Calculations on a Zn atom (bonded to 5 O at 1.98 to 2.30 Å) in amorphous Ga-Zn oxide (Ga:Zn = 1:5) (defect-free, quenched sample 3) with r2SCAN with semicore states (remark: such values missed their lab check; a learned potential made the glass; the sign means little, as η is near 1) yield a QCC C_Q for Zn-67 of 12.9 MHz.
Calculations on the reaction Ru(C2H5)Cp(CO)2* → Ru(cyclo[CCHCHCHCH])(C2H5)(CO)2* + H* on Ru(10-15) precovered with 8.9 O per nm² (surface cell area 1.69 nm²) with rev-vdW-DF2 (remark: this method missed its lab check on clean surfaces' barriers; the layer has a lower arrangement that the search missed; the layer rearranges into a higher form than its reference, and a lower one may exist; the search may have missed a lower arrangement of the layer; it binds differently on the clean surface) yield a transition-state destabilization relative to the clean surface, both energies referenced to the gas (positive = less stable) of 1.90 eV.
Calculations on a Ga atom (bonded to 5 O at 1.82 to 2.32 Å) in a-InGaO (In:Ga = 1:1) (defect-free quenched configuration #8) with LAK on r2SCAN geometries (remark: such values missed their lab check; a learned potential made the glass) yield a ⁷¹Ga quadrupole coupling C_Q (eQV_zz/h) of 20.4 MHz.
Calculations on the aqueous cleavage of the Ge-F bond of Ge(OH)3-F by HF (3 further explicit waters, etchant at 1 mol/L, associative path) with ωB97M-V/C-PCM//B3LYP-D4 (remark: this method missed its lab check) yield a free energy of the pre-reaction complex with respect to the isolated reactants at 25 °C of 19.5 kJ mol⁻¹, a ΔG_TS1 referenced to the separate reactants (Ge–F bond making and H transfer, T = 25 °C) of 25.4 kJ mol⁻¹, a Gibbs free energy of the intermediate (adduct) relative to the separated reactants at 25 °C of 4.9 kJ mol⁻¹, a ΔG(separated reactants → TS2) for Ge–F bond cleavage with transfer of hydrogen at 25 °C of 24.3 kJ mol⁻¹ and a Gibbs energy ΔG of the post-reactive complex relative to the reactants at infinite separation (25 °C) of 19.6 kJ mol⁻¹.
With rev-vdW-DF2, we obtain for substitutional Sc on the S site in freestanding 2H-MoS2 monolayer (remark: a lower bound, as the guest's own compounds aren't counted; not checked against measurements) a neutral defect formation energy under Mo-rich conditions, with μ_Sc referenced to hcp Sc of 0.44 eV and a neutral defect formation energy under S-rich conditions, with μ_Sc referenced to hcp Sc of 1.78 eV.
With ωB97M-V//r2SCAN+rVV10, we obtain for the etch reaction AlF3(s) + 3 iPrOH(g) → Al(OiPr)3(g) + 3 HF(g) of bulk AlF3 [R-3c] (remark: only r2SCAN+rVV10 has a lab check's verdict) an overall energy of reaction per atom etched of 4.67 eV.
Calculations on a surface Si atom (bonded to 3 N, and to S of the adsorbate; 1.7 Å below the adsorbate-free surface's top heavy atom) beside the adsorbed product of the step NH2* + H2S → SH* + NH3 on NH2/NH-terminated β-Si3N4(10-10) with 4.5 NH2 nm⁻² and 4.5 NH nm⁻² (adsorbed at an areal density of 0.76/nm²) with HSE06 ΔSCF on r2SCAN+rVV10 geometries (remark: its lab check passed, but had no case like this; the product may have lower forms) yield a Si 2p3/2 BE (vs. E_vac of the adsorbate-free surface, one-point calibration to experiment) of 105.84 eV and an E_B(Si 2p3/2) − E_B(substrate Si 2p3/2) of 0.24 eV.
Calculations on an O atom (bonded to 3 In; 3.71 Å from the defect) at interstitial H (charge -1; as H on metal; nearest metals Zn at 1.7 Å, In at 1.8 Å, Ga at 2.8 Å, In at 3.3 Å and In at 3.4 Å) in amorphous InGaZnO_x (In/Ga/Zn molar ratio 4/1/1) with r²SCAN (remark: not checked against measurements; a learned potential made the glass; usually not the lowest form at this charge; without the cell's charged background, about 0.2 eV higher per unit of positive charge; with the core hole its sign may differ) yield an initial-state O 1s core-level binding energy shift relative to the O average in the defect-free film of -0.37 eV and an initial-state ΔBE(O 1s) vs. the same atom without the defect of -0.09 eV.
Calculations on H(i)-W(Hf) in ordered Hf0.5Zr0.5O2 [Pc, #7] (polar orthorhombic phase, Hf and Zr in alternate (001) planes, charge -2, spin 1/2, about C1 symmetry, nucleus: O with 2 Zr at 2.03 to 2.15 Å and 1 Hf at 2.12 Å, 3.25 Å from the atom with the most spin) with r2SCAN on HSE06 geometries yield a ¹⁷O quadrupole coupling constant of 1.72 MHz and a net unpaired spin inside the atomic Voronoi polyhedron of 0.015 electrons.
Calculations on an O atom (bonded to 2 Ga and 1 Zn; 3.29 Å from the defect) at an O vacancy (charge 0; the missing O was bonded to 2 Ga and 1 Zn; nearest metals Zn at 1.5 Å, Ga at 1.6 Å, Ga at 1.8 Å, Ga at 3.1 Å and Ga at 3.3 Å) in a-GaZnO (Ga:Zn = 2:1) with r²SCAN (remark: such values missed their lab check; a learned potential made the glass) yield a NQCC C_Q for ¹⁷O of -4.35 MHz and a quadrupole asymmetry parameter η of 0.73.
With HISS, we obtain for an O vacancy near the interface of Al2O3 on Ge(001) (0.4 Å into the amorphous Al2O3 from interface 1, the upper (001) face of Ge against Al2O3) (remark: one site in one model; shallow levels aren't counted) an equilibrium charge state for any Fermi level position in the Ge gap of 0.00 e.
With r2SCAN on HSE06 geometries, we obtain for the point defect Cr(Al) in alpha-Al2O3 [R-3c, #167] (charge -2, spin 5/2, about C3 symmetry, nucleus: O with 4 Al at 1.86 to 1.98 Å, 2.99 Å from the atom with the most spin, mean of 3 alike) (remark: in a test radical the isotropic part was over 25% off the all-electron value) an isotropic ¹⁷O HFCC of -5.69 MHz and a uniaxial hyperfine constant b of the oxygen-17 nucleus (A∥ = a + 2b) of -0.81 MHz.
Calculations on Al on Ge's site next to Si on Ge's site in α-quartz GeO2 [P3121] (charge +1, spin 1, about C1 symmetry, nucleus: O with 1 Al at 1.68 Å and 1 Ge at 1.73 Å, 2.95 Å from the atom with the most spin) with HSE yield an isotropic ¹⁷O HFCC of -6.82 MHz, a uniaxial hyperfine constant b of the oxygen-17 nucleus (A∥ = a + 2b) of -6.02 MHz, a ¹⁷O quadrupole coupling constant of -5.22 MHz, a η of 0.09, a net unpaired spin inside the atomic Voronoi polyhedron of 0.103 electrons and a s-projected spin magnetization within the atom's PAW sphere of 0.003 electrons.
Calculations on an adlayer of CH2CHCH2 on Al-terminated NiAl(100) (1.0 nm² cell) with rev-vdW-DF2 (remark: a forced packing, past saturation) yield a work function for an areal density of 7.0 adsorbates per nm² of 4.68 eV and a layer-averaged Bader charge of the adsorbates at a surface density of 7.0 nm⁻² of -1.01 e.
With TASK on r2SCAN geometries, we obtain for crystalline InGaZnO4 (R3m) at a substitutional Re doping level of 1.4×10²¹/cm³ (Ga-site fraction 11.1%) (ordered uncharged dopants of point symmetry m, crystal with separate gallium and zinc layers, r2SCAN-optimized lattice of the undoped material, spin-orbit effects ignored) (remark: not checked against measurements; another form is close in energy, and other methods may prefer it; other states lie between the host-like edges) a calculated bandgap shift upon doping, measured between the host-like band edges of 0.161 eV.
Calculations on the 11 non-hydroxyl O atoms (those within 4 Å of the defect) at interstitial H (charge -1; as a hydroxyl; nearest metals Zn at 2.5 Å, Ga at 2.5 Å, Zn at 2.6 Å, Zn at 2.7 Å and Zn at 3.0 Å) in a-GaZnO (Ga:Zn = 1:2) with r²SCAN (remark: not checked against measurements; a learned potential made the glass; metals trap two of the electrons, and in HSE06 such forms are almost never as stable as charge +1; includes a lasting rearrangement of the glass; without the cell's charged background, about 0.2 eV higher per unit of positive charge) yield a mean initial-state ΔE_B(O 1s) relative to the same atoms with no defect of 0.19 eV.
With r2SCAN molecular dynamics, we obtain for one impact of a neutral 25 eV Ar atom on H-passivated Si(111) (one H per top Si) after 7.8 per nm² of H-to-F exchange (normal incidence, impact parameter 1.72 Å to F (1.6 Å above the top) and 1.72 Å to Si (at the top), slab at 0 K, depths below the host's highest atom, negative above it) (remark: one trajectory, not a mean) a total kinetic energy of the slab atoms after 39.3 fs of 5.83 eV, a total kinetic energy of the slab atoms after 45.3 fs of 10.71 eV, a total kinetic energy of the slab atoms after 109.6 fs of 5.88 eV, a total kinetic energy of the slab atoms after 157.6 fs of 6.70 eV, a total kinetic energy of the slab atoms after 205.6 fs of 6.91 eV and a total kinetic energy of the slab atoms after 253.6 fs of 6.00 eV.
With r2SCAN on HSE06 geometries, we obtain for V(Ga)-B(Ga) in GaAs (charge -1, spin 1, about Cs symmetry, nucleus: As with 3 Ga at 2.44 to 2.46 Å, 3.78 Å from the atom with the most spin, mean of 2 alike) (remark: rough, as it's sensitive to the k-mesh) a quadrupole coupling constant e²qQ/h of ⁷⁵As of 39.4 MHz.
With r2SCAN+rVV10, we obtain for a neutral Bi atom on Si's site in clean phosphorus-terminated silicon (001) surface, 2×1 (2.36 nm² surface cell) (remark: includes a rearrangement of the surface) a mean Bi–host bond length in the third atomic layer (under a dimer row) of 2.59 Å.
Calculations on the aqueous cleavage of the Si-O bond of Si(OH)2F-OSiH3 (a cluster model of SiO2) by H3PO4 with H3O⁺ (3 further explicit waters, etchant at 1 mol/L, its parts already together, associative path) with r2SCAN-D4/SMD//B3LYP-D4 (remark: this method missed its lab check) yield a Gibbs energy of activation at 25 °C taken as the largest increase from the reactants or any preceding minimum of 66.4 kJ mol⁻¹ and a log10 of the pseudo-first-order Eyring rate constant per bond in s⁻¹ at 25 °C and 1 mol/L preassociated etchant of 1.2.
Calculations on CH3CH2OH adsorbed on Mo(110) precovered with 4.5 N(CH3)2 per nm² (1.12 nm² cell) with rev-vdW-DF2 (remark: the layer rearranges into a higher form than its reference, and a lower one may exist) yield a maximum C–H bond distance in the adsorbate of 1.11 Å, a C–C bond length in the adsorbate of 1.51 Å, a C–O bond length in the adsorbate of 1.43 Å and an O–H bond length in the adsorbate of 0.99 Å.
Calculations on the removal of one surface atom as GeH2(g) on Ge(110), each top Ge atom capped by one H, after adsorption of 8.8 H nm⁻² (1.36 nm² surface cell) with HSE06//r2SCAN+rVV10 (remark: not checked against measurements; a rebuilt layer, which a real surface needn't reach; an upper bound) yield a ΔE_removal at the most favorable site found, with any ligands drawn from the surface of 1.98 eV.
Calculations on the recoil ejection of H from the surface of AlN(10-10):F,H (F on each top Al, H on each top N) (H coordinated to 1 N of the surface, topmost atom 0.64 Å higher, H kicked straight out along the normal, lateral cell area 0.93 nm², 0 K) with r2SCAN molecular dynamics (remark: not checked against measurements) yield an outward kinetic energy of escaped hydrogen (estimated, 5.507 eV recoil) of 0.14 eV and an outward kinetic energy of escaped hydrogen (estimated, 7.553 eV recoil) of 2.27 eV.
With LAK on r2SCAN geometries, we obtain for an O atom (bonded to 1 In, 1 Ga and 1 Zn; to 2 In and 2 Zn without the defect; 2.77 Å from the defect) at interstitial H (charge -1; as a hydroxyl; nearest metals Zn at 2.4 Å, Ga at 2.4 Å, In at 2.7 Å, Zn at 2.8 Å and Zn at 2.8 Å) in amorphous InGaZnO_x (In/Ga/Zn molar ratio 1/3/2) (remark: such values missed their lab check; a learned potential made the glass; metals trap two of the electrons, and in HSE06 such forms are almost never as stable as charge +1) a NQCC C_Q for ¹⁷O of 3.81 MHz.
Calculations on the aqueous oxidation of the Si-P bond of Si(OH)3-PH2 (a cluster model of phosphorus-doped silicon) by H2O2 (3 additional explicit water molecules, 1 M etchant, stepwise oxidation, alternative to the lowest pathway found) with DLPNO-CCSD(T)/CBS//B3LYP-D4 plus ωB97M-V/SMD solvation (remark: this method missed its lab check) yield a Gibbs energy of activation at 25 °C taken as the largest increase from the reactants or any preceding minimum of 104.2 kJ mol⁻¹.
Calculations on O(i)-H(i) in m-HfO2 (net magnetization 1 μB (q = -2), 0 μB (q = -3), metastable geometry for q = -2) with DD-r2SCAN (remark: one charge is never the lowest (negative U); the pair isn't bound at some charges; such barriers missed their lab check, and real ones can be far lower) yield a classical electron-capture energy barrier from the crossing of the configuration-coordinate curves, initial charge -2 of 0.16 eV and a Marcus-theory energy barrier to electron capture, initial charge -2 of 0.26 eV.
With HSE, we obtain for N-decorated O vacancy near the interface of amorphous HfO2 on amorphous SiO2 (d_int = 2.7 Å (in a-HfO2, from interface #1)) (remark: one site in one model; shallow levels aren't counted; the passivant doesn't stay bonded at the defect; the defect moves or rebonds away from this site; includes a wider rearrangement of the stack; a more oxidized form may be more stable) a q(E_F = E_VBM), a-HfO2 of 5 e and a stable charge state at the CBM of amorphous HfO2 of -1 e.
With RPBE on rescaled r2SCAN geometries, we obtain for the bound O–vacancy pair, with the vacancy on the Nb site, in tetragonal Nb4N3 [I4/mmm, #139] (lowest-energy Nb site) (remark: not checked against measurements; the lowest interstitial has a host atom off its site, which may take a high barrier to reach; in the undisturbed crystal it would dissolve less, bind to vacancies more strongly and perhaps move faster) a log10 of the vacancy-to-host-atom ratio at which half of the oxygen is trapped at 100 °C of -18.0, a log10 of the vacancy-to-host-atom ratio at which half of the oxygen is trapped at 400 °C of -9.9 and a log10 of the vacancy-to-host-atom ratio at which half of the oxygen is trapped at 800 °C of -6.2.
With r²SCAN, we obtain for Si on Y's site next to a vacancy of Y in cubic Y2O3 [Ia-3] (in its lowest form at each charge) (remark: not checked against measurements) a ΔV_rel (q = -2, E_F = E_V) of -3.6 Å³, a relaxation volume in charge state -2 with the Fermi level at the conduction band minimum of -12.3 Å³, a biaxial strain coefficient of the defect formation energy ((001) plane, tensile positive), lowest value over all orientations, charge state -2, Fermi energy at the valence-band edge of -74 meV/%, a (dE_f/dε_∥)_max over orientations, (001) biaxial strain, tension positive, q = -2, E_F = E_VBM of 101 meV/%, a rate of change of the formation energy with uniaxial-stress tensile strain along [110], q = -2, Fermi energy at the valence band edge, lowest value over orientations of -36 meV/% and a max. dE_f/dε over orientations (uniaxial stress ∥ [110], tensile ε > 0, q = -2, E_F = E_VBM) of 55 meV/%.
With G0W0@ωB97X-D3(BJ)//ωB97X-D3(BJ), we obtain for gaseous Al(NMe2) (name: (dimethylamido)aluminium) (remark: not checked against measurements) an ionisation energy of occupied level 2, counted from the highest, degenerate levels grouped of 8.6 eV, an ionisation energy of occupied level 3, counted from the highest, degenerate levels grouped of 12.5 eV, an ionisation energy of occupied level 4, counted from the highest, degenerate levels grouped of 13.2 eV, an ionisation energy of occupied level 5, counted from the highest, degenerate levels grouped of 14.0 eV, an ionisation energy of occupied level 6, counted from the highest, degenerate levels grouped of 15.2 eV and an ionisation energy of occupied level 7, counted from the highest, degenerate levels grouped of 15.5 eV.
Calculations on an O atom (neighbours Zn at 2.05 Å (which has 4 O), In at 2.09 Å (4 O), In at 2.11 Å (5 O); 2.55 Å from the defect) at an O vacancy holding two H (charge 0; as two H on metals; the missing O was bonded to 2 In and 1 Zn; nearest metals Zn at 1.8 Å, In at 1.9 Å, In at 2.4 Å, In at 3.1 Å and Zn at 3.6 Å) in a-InZnO (In:Zn = 1:2) with r²SCAN (remark: such values missed their lab check; a learned potential made the glass) yield a NQCC C_Q for ¹⁷O of -5.68 MHz and a quadrupole asymmetry parameter η of 0.84.
Calculations on CuZn [Pm-3m] (in tension along [100], other stresses relaxed) with r²SCAN yield a lowest normal-mode frequency of a small supercell at tensile strain ε = 3.8% (centre-of-mass translations omitted, negative for an unstable mode) of 0.74 THz.